Simulation summary

With rev-vdW-DF2, we obtain for the reaction Ni(dmap)2* → Ni(CH3N(CH3)CH2C(CH3)O)(dmap)* + H* on Ni/Si-terminated NiSi(010) (axes b < a < c) (dmap: 1-dimethylamino-2-propoxide) (remark: this method missed its lab check; a much lower path may exist) a forward barrier E<sub>a</sub>,fwd, referenced to the adsorbed reactant of 1.45 eV and a transition-state energy referenced to the vapor-phase reactant of -2.22 eV.
Calculations on Al(CH<sub>3</sub>)<sub>3</sub>Br* → Al(CH<sub>3</sub>)<sub>3</sub>* + Br* over the clean Al-terminated D023-ZrAl<sub>3</sub>(110) surface with rev-vdW-DF2 (remark: this method missed its lab check; only an estimate, as no saddle converged) yield a forward barrier E<sub>a</sub>,fwd, referenced to the adsorbed reactant of 0.09 eV.
With rev-vdW-DF2, we obtain for the elementary step SiH<sub>2</sub>OC(CH<sub>3</sub>)(CHC(CH<sub>3</sub>)(O))* → SiHOC(CH<sub>3</sub>)(CHC(CH<sub>3</sub>)(O))* + H* over the Pt(111) slab (remark: this method missed its lab check; the saddle is mainly another motion than the bond's breaking) a forward barrier E<sub>a</sub>,fwd, referenced to the adsorbed reactant of 0.09 eV.
With r2SCAN+rVV10//rev-vdW-DF2, we obtain for loss of SiH<sub>3</sub> from adsorbed Si<sub>3</sub>H<sub>8</sub>, giving SiH<sub>3</sub>SiH<sub>2</sub>* and SiH<sub>3</sub>*, on Si-terminated TaSi<sub>2</sub>(10-12) already carrying 7.9 CH<sub>3</sub> per nm² (surface cell area 1.53 nm²) (remark: the same calculation in rev-vdW-DF2 missed its lab check on clean surfaces' barriers; the surface itself rearranges; the layer rearranges into a lower form than its reference; an adsorbed state may be short-lived; it may split as it lands; the layer has a lower arrangement that the search missed; counts from the reactant's rearranged layer; the top may be too high, as its layer is in a higher form than the reactant's; further bonds break past the saddle) a forward barrier E<sub>a</sub>,fwd, referenced to the adsorbed reactant of 1.10 eV.
With rev-vdW-DF2, we obtain for MoO<sub>2</sub>F<sub>2</sub>(ads) → MoO<sub>2</sub>F(ads) + F(ads) on Mo(110) at a CH<sub>3</sub> precoverage of 7.1 nm⁻² (surface cell area 1.12 nm²) (remark: this method missed its lab check on clean surfaces' barriers; the barrier may be too high, as the path starts above the reactants' lowest state; the saddle has no imaginary mode on a rigid slab) a forward barrier E<sub>a</sub>,fwd, referenced to the adsorbed reactant of 1.01 eV, a transition-state energy referenced to the vapor-phase reactant of -2.02 eV and a transition-state destabilization relative to the clean surface, both energies referenced to the gas (positive = less stable) of 1.59 eV.
Calculations on cyclo[CH(SiCl<sub>2</sub>)CHCHCHCH](ads) → Cp(ads) + SiCl<sub>2</sub>(ads) on tetragonal MoSi<sub>2</sub>(110) with Mo/Si termination with optB88-vdW//rev-vdW-DF2 (remark: the same calculation in rev-vdW-DF2 missed its lab check) yield a forward barrier E<sub>a</sub>,fwd, referenced to the adsorbed reactant of 1.01 eV.
With RPBE//rev-vdW-DF2, we obtain for the elementary step CH<sub>3</sub>C(CH<sub>3</sub>)NCCH<sub>3</sub>* + * → CH<sub>3</sub>C(CH<sub>3</sub>)N* + CH<sub>3</sub>C* on Al-terminated Ni<sub>2</sub>Al<sub>3</sub>(10-11) a forward barrier E<sub>a</sub>,fwd, referenced to the adsorbed reactant of 1.14 eV.
Calculations on dissociation of adsorbed Si<sub>2</sub>H<sub>6</sub> into 2 SiH<sub>3</sub>* on the Si-terminated (111) surface of C54-TiSi<sub>2</sub> precovered with 1.7 C<sub>6</sub>H<sub>6</sub> nm⁻² (surface cell area 1.82 nm²) with optB88-vdW//rev-vdW-DF2 (remark: the same calculation in rev-vdW-DF2 missed its lab check on clean surfaces' barriers; an adsorbed state may be short-lived; it may split as it lands; the saddle is mainly another motion than the bond's breaking; further bonds break past the saddle) yield a forward barrier E<sub>a</sub>,fwd, referenced to the adsorbed reactant of 0.29 eV.